Formula; Case; Theory; Remark; Result
aqueous acid–base equilibrium [MoO2F2(H2O)2] ⇌ [MoO2F2(OH)]⁻ + H⁺ + H2O; -; ωB97M-V/C-PCM//B3LYP-D4 with no outer waters and a literature proton hydration energy; the same calculation in ωB97M-V/SMD missed its lab check; acid dissociation exponent at 25 °C -0.2
rutile cell of 8 TiO2 formula units in which 1 Al and 1 Ta occupy Ti sites; lowest-energy configuration found, (001) film under +2% biaxial strain, space group Cm, ideal rutile axes with a ≤ b; GGA-PBEsol; "not checked against measurements; the cell is polar, so this may be a frozen ferroelectric's response; undoped rutile TiO2 comes out much too soft; includes local shifts around the defects"; ionic polarization calculated from formal charges 6.4 μC cm⁻²
1,3-cyclohexadiene molecule adsorbed on the (110) surface of molybdenum; chd: 1,3-cyclohexadiene; detailed balance with unit sticking on rev-vdW-DF2; this method missed its lab check on binding energies; "lg(k_des/s⁻¹) at T = 200 °C -10.8; lg(k_des/s⁻¹) at T = 300 °C -5.8; lg(k_des/s⁻¹) at T = 400 °C -2.3"
beta-Si3N4 (0001) surface, 6.0 NH2/nm² + 6.0 NH/nm²; "reaction Hf-N-H* + SiH2I2 → Hf-N-SiH2I* + HI (next cycle's ligand exchange; following N-H* + HfCl4 → N-HfCl3* + HCl and then N-HfCl3* + NH3 → N-HfCl2(NH2)* + HCl and then N-HfCl2(NH2)* + NH3 → N-HfCl(NH2)2* + HCl and then N-HfCl(NH2)2* + NH3 → N-Hf(NH2)3* + HCl; the grafted Hf is bonded to one N and two NH2 of the surface), surface supercell of 1.50 nm²"; transition-state theory on r2SCAN+rVV10; "this method missed its lab check on barriers; a higher saddle may lie on the way"; "log10[k(100 °C)/s⁻¹], starting from the adsorbed state -8.9; log10[k(200 °C)/s⁻¹], starting from the adsorbed state -4.3; log10[k(300 °C)/s⁻¹], starting from the adsorbed state -1.3; log10[k(400 °C)/s⁻¹], starting from the adsorbed state 0.8"
gas-phase dissociation Mo(NtBu)Cl2⁺ → Mo(NtBu)Cl + Cl⁺; -; ωB97M-V//ωB97X-D3(BJ); not checked against measurements; dissociation energy at 0 K 9.25 eV
polar orthorhombic (Pca21) Hf0.5Zr0.5O2 with Sc on 12.5% of the cation sites and compensating vacancies on 3.12% of the O sites; (001) film at -2% biaxial strain, one quasi-random Hf14Zr14Sc4O62 cell, single domain, axis 1 the long one and 3 along the polarization as counted from fluorite; r²SCAN; "not checked against measurements; the polar phase is strongly distorted"; "elastic tensor component C44 69 GPa; elastic tensor component C55 60 GPa; elastic tensor component C66 104 GPa"
amorphous phase of In-Ga-Zn-O with 2:1:2 cation stoichiometry; "O atom (bonded to 2 In and 1 Ga; to 2 In, 1 Ga and 1 Zn without the defect; 2.78 Å from the defect) at an O vacancy holding one H (charge +1; as H on metal; the missing O was bonded to 3 In and 1 Ga; nearest metals Ga at 1.9 Å, In at 2.2 Å, In at 2.4 Å, In at 2.5 Å and Ga at 3.4 Å)"; r²SCAN; "not checked against measurements; a learned potential made the glass; without the cell's charged background, about 0.2 eV higher per unit of positive charge; with the core hole its sign may differ"; "initial-state ΔBE(O 1s) vs. the O mean in the defect-free film -0.12 eV; initial-state O 1s core-level shift (CLS) from the same atom's binding energy in the pristine structure -0.12 eV"
bare Cu2O(111) surface; ordered monolayer of the alcohol C10H5F17O (R-OH → RO* + H*, R = 1H,1H,2H,2H-perfluorodecyl, H* on a surface anion), grafting density 3.23 molecules/nm², 1 per simulation cell; rev-vdW-DF2; "this kind of calculation missed its lab check; a non-stoichiometric surface may be more stable; protons moved, so the layer isn't quite the equation's product; includes a rearrangement of the surface"; height of the monolayer's topmost atom above that of the uncoated surface, excluding hydrogen atoms 11.9 Å
single interstitial Be atom in a-TaN; starting positions at the largest voids, after relaxation, mean over sites; PBEsol on r2SCAN geometries; "not checked against measurements; a learned potential made the glass"; heat of solution relative to bulk Be -0.63 eV
reaction Rh(hfac)* + H* → Rh* + Hhfac* on Rh(111); Hhfac: hexafluoroacetylacetone (enol), hfac: hexafluoroacetylacetonate; rev-vdW-DF2; "this method missed its lab check; the saddle is only one stage's, and another may be higher; DFT didn't follow the whole path"; Ea relative to separately adsorbed reactants 0.92 eV
dissociative electron capture by gaseous AsF5 to give AsF4⁻ and atomic fluorine; -; ωB97M-V//ωB97X-D3(BJ); "not checked against measurements; unsure, as CCSD(T) disagrees"; thermodynamic threshold (T = 0 K) -0.24 eV
gas-phase ion-pair formation e⁻ + GaBr3(py) → GaBr3⁻ + pyridine⁺ + e⁻; py: pyridine; r2SCAN-D4//ωB97X-D3(BJ); not checked against measurements; thermodynamic threshold (T = 0 K) 8.11 eV
clean (0001) facet of Ru; "reaction Ta(NMe2)5 → C10H29N5Ta* + H* (by C-H scission; Ta(NMe2)5 = pentakis(dimethylamido)tantalum) at a full inhibitor layer of (dimethylamino)trimethylsilane (bound by SiMe3(NMe2) → SiC5H14N* + ½ H2; 1.9 per nm²), supercell area of 1.57 nm²"; r2SCAN+rVV10; "an unconfirmed saddle; the inhibitors move aside, over an unknown barrier"; "net Bader charge of the reacting Ru atom at the TS 0.05 e; net Bader charge of the reacting C atom at the TS 0.35 e; net Bader charge of the reacting H atom at the TS -0.15 e"
gas-phase dissociative electron attachment e⁻ + SnEtCl2 → SnCl2⁻ + C2H5; -; B2GP-PLYP-D3(BJ)//ωB97X-D3(BJ); not checked against measurements; thermodynamic threshold (T = 0 K) -0.75 eV
amorphous Al2O3 with 7.2×10¹⁴ OH/cm²; reaction O-H* + HfCp2Cl2 → O-Hf(C5H5)2Cl* + HCl (HfCp2Cl2 = dichlorobis(cyclopentadienyl)hafnium), lateral cell area 1.11 nm², under 10 Pa of gas; transition-state theory on optB88-vdW//r2SCAN+rVV10; "not checked against measurements; one patch of a glass that a learned potential made; the slab has a lower form; with estimated vibrations"; "Arrhenius activation energy of the gaseous product's desorption step, 250 °C 0.22 eV; base-10 logarithm of the product desorption rate constant in s⁻¹ at 250 °C 12.5"
Ti at the Σ11 (332)[1-10] symmetric tilt grain boundary of fcc Cu; solute coverage of one atom per 1.20 nm²; r²SCAN; not checked against measurements; free-surface segregation energy, ΔE_seg^FS, relative to substitutional solute in bulk Cu, for the lowest-energy site on either fracture surface (negative = segregation favored) -0.19 eV